Simulation summary

With r²SCAN fit to orders, we obtain for the barium yttrium iridium oxide Ba3Y2Ir2O12 (Pn-3m) (transition: Néel) a Curie-Weiss temperature by the fit to orders of -483 K.